| formula | case | method | remark | result |
|---|---|---|---|---|
| a free-standing (-111) film of 3 cation layers cut from monoclinic (P21/c) HfO2 | with 4 × (O replaced by 2 F) on each face per 44 Å² cell | r2SCAN+rVV10 | not checked against measurements | cation sublattice layer spacing L1–L2 (L1 at the surface, both faces averaged) 3.311 angstrom |
| m-ZrO<sub>2</sub> (001) slab in vacuum (P21/c, 6 cation layers) | with 1 × (O replaced by NH) on each face per 27 Å² cell | r2SCAN+rVV10 | not checked against measurements | cation sublattice layer spacing L1–L2 (L1 at the surface, both faces averaged) 2.636 angstrom; cation sublattice layer spacing L2–L3 (L1 at the surface, both faces averaged) 2.650 angstrom; cation sublattice layer spacing L3–L4 (L1 at the surface, both faces averaged) 2.645 angstrom |
| isolated slab with 6 metal-atom layers built from bulk ferroelectric Pca21 Hf<sub>0.5</sub>Zr<sub>0.5</sub>O<sub>2</sub> in the (011) orientation | polar axis c, Hf and Zr in alternate planes, with 3 H2O taken up on each face and 1 × (H⁺ taken off on the positive face and H⁺ added on the negative face) per 37 Å² cell | r2SCAN+rVV10 | not checked against measurements | separation of cation layers 1 and 2 (layer 1 at the face with positive polarization charge) 1.685 angstrom; separation of cation layers 2 and 3 (layer 1 at the face with positive polarization charge) 1.832 angstrom; separation of cation layers 3 and 4 (layer 1 at the face with positive polarization charge) 1.770 angstrom; separation of cation layers 4 and 5 (layer 1 at the face with positive polarization charge) 1.810 angstrom; separation of cation layers 5 and 6 (layer 1 at the face with positive polarization charge) 1.706 angstrom |